Simulation summary

| compound | symmetry | case | theory | remark | result | observed |
|---|---|---|---|---|---|---|
| LaSi3Ta(11-20) slab | P63/mmc | t_film = 9.3 Å | DFT (PBEsol) | - | calculated band gap Eg 0.0 eV | - |
| Cu7Pt3(010) slab | C2/m | t_film = 5.6 Å | DFT (PBEsol) | - | N(E) within ~0.2 eV of EF 0.556 states/eV per atom | - |
| CoPt2(001) slab | Cmcm | t_film = 3.8 Å | PBEsol+SOC | - | magnetic moment per atom 0.9 μB/atom | - |
| As5La8P | I-4 | - | MACE-MPA-0 (machine-learned potential) | - | formation enthalpy -1.3 eV per atom | - |
| AlBiTe3(010) slab | P21/m | t_film = 8.3 Å | MS0 | - | electron affinity (EA) 4.2 eV | - |
| Ag8In(100) slab | I4/mmm | t_film = 17.3 Å | HSEsol | doubtful | N(E) within ~0.2 eV of EF 0.226 states/eV per atom | - |
| CrFe3Sb4 | P-3m1 | Bi substituting for Sb (next to 3 Cr and 3 Fe), 1 in 16 | r2SCAN meta-GGA | doubtful: the run may have ended in a false, metastable or unconverged electronic or spin state | substitution energy E_sub 0.1 eV | - |
| Ni4Ti(110) slab | I4/m | t_film = 7.9 Å | r2SCAN meta-GGA | - | γ_surf 2.6 J m⁻² | - |
| Ca8As5P | I-4 | neutral As interstitial, 28-atom cell, from the pure elements | PET-OMat-S (machine-learned potential) | - | energy of formation 0.5 eV | - |
| Ca2N3Nb(001) slab | C2/c | t_film = 10.5 Å | HSE06 hybrid DFT | - | electron affinity (EA) 1.5 eV | - |
| orthorhombic CaFeO3 | - | neutral vacant O site (4-fold site), 40-atom supercell | DFT (PBEsol) | - | N(E) within ~0.4 eV of EF 0.380 states/eV per atom; spin polarization near EF -38.73 %; net spin magnetic moment per cell 25.3 μ_B; max. atomic spin moment ms 2.751 μ_B | - |
| GeLi2Se4Zn | Pc | Pb dopant on a Li site (site 1 of 2), 1-in-8 replacement | r2SCAN meta-GGA | - | calculated widest DOS gap near the Fermi level EF 1.478 eV; calculated occupied-unoccupied gap 0.000 eV | undoped GeLi2Se4Zn (monoclinic, Pc): band gap 2.5 eV (approximate value) |
| Ir7Ru9 | P3m1 | - | r2SCAN meta-GGA | - | formation enthalpy 0.0 eV per atom | - |
| CuIn4Mg | I4/mcm | neutral vacant Cu site, 24-atom host supercell, chemical potentials taken from the elemental phases | SevenNet-0 (machine-learned potential) | - | energy of formation 0.2 eV | - |
| Pt5Rh6Ta(010) slab | Cmmm | t_film = 5.8 Å | mBEEF | - | N(E) within ~0.2 eV of EF 1.373 states/eV per atom | - |
| NiPt3Si4 | Pm | - | optB86b-vdW | doubtful: it includes the strain energy of another functional's geometry | formation enthalpy -0.6 eV per atom | - |
| ZrNbAlC | P-6m2 | - | HSE06 hybrid DFT | doubtful: it includes the strain energy of another functional's geometry | formation enthalpy -0.7 eV per atom | - |
| Pb3SeTe2(110) slab | P4/nmm | t_film = 9.6 Å | HSE06 hybrid DFT | - | valence band maximum below the vacuum level 4.7 eV | - |
| GeNbRu | P-6m2 | neutral Ru on the Ge site, 36-atom supercell | r2SCAN+D3(BJ)-ATM | - | N(E) within ~0.4 eV of EF 0.606 states/eV per atom | - |
| Co2Cu3Zr3 | P31m | neutral vacant Zr site, 24-atom supercell | r2SCAN meta-GGA | - | mean outward NN displacement Δr around the defect -0.016 Å; largest displacement of a host atom 0.309 Å | - |
| Ag2CaS4Sn | I-42m | neutral vacant Ag site, 32-atom supercell | r2SCAN meta-GGA | - | mean outward NN displacement Δr around the defect -0.186 Å; largest displacement of a host atom 0.299 Å | - |
| CTaW | P-3m1 | neutral vacant Ta site (site 1 of 2), 48-atom supercell | HSE12s | - | N(E) within ~0.4 eV of EF 0.334 states/eV per atom | - |
| AuAgIn | - | (001) film, about 9 Å thick, with Cu for the outermost Au | DFT (PBEsol) | doubtful | N(E) within ~0.2 eV of EF 0.329 states/eV per atom | - |
| In2NP | P3m1 | C dopant on a P site (site 1 of 2), 1-in-8 replacement | r2SCAN meta-GGA | doubtful | substitution energy E_sub 2.4 eV | - |
| Ge6HfTiW | P2 | neutral vacant Ge site (next to 5 Ge, 1 Hf, 1 Ti and 3 W), 36-atom host supercell, chemical potentials taken from the elemental phases | HSE06 hybrid DFT | doubtful: it includes the strain energy of another functional's geometry | energy of formation 1.6 eV | - |
| Mn4Nb5W(110) slab | P4/mmm | t_film = 6.5 Å | DFT (PBEsol) | - | N(E) within ~0.2 eV of EF 1.089 states/eV per atom; spin polarization near EF -28.18 %; max. atomic spin moment ms 1.748 μ_B | - |
| Al3Ni | Pmmm | neutral Ni on the Al site (next to 10 Al and 2 Ni), nickel-rich, 32 atoms/cell | DFT (PBEsol) | doubtful | energy of formation -1.5 eV | - |
| HgS3Te3Zn5 | P3m1 | neutral Zn on the Te site (site 2 of 3), 36-atom supercell | DFT (PBEsol) | doubtful: the moment doesn't fit the electron count, so bands are partly filled on this k-mesh | net spin magnetic moment per cell 1.129 μ_B; max. atomic spin moment ms 0.121 μ_B | - |
| Al2In3N3P2(010) slab | Cm | t_film = 3.6 Å | r2SCAN meta-GGA | - | mean NN distance 1.987 Å; z_max − z_min of the slab's atomic positions 4.625 Å; minimum distance between any two atoms 1.782 Å | - |
| B1 HfN | - | As dopant on a N site, 1-in-27 replacement | HSE06 hybrid DFT | - | substitution energy E_sub 5.1 eV | - |
| Cd4Zn3Te7 | Imm2 | Hg substituting for Cd (site 4 of 4), 1 in 8 | HSE06 hybrid DFT | - | a 4.502 Å; cell length b 4.503 Å; lattice parameter c 44.93 Å; mean dopant–neighbour distance over the 4 closest atoms 2.827 Å; relative change in volume per atom -0.002 % | - |
| O8SiTiZr2 | Cmm2 | neutral vacant Zr site (site 2 of 2), 48-atom supercell | HSE06 hybrid DFT | - | mean outward NN displacement Δr around the defect 0.065 Å; largest displacement of a host atom 0.219 Å | - |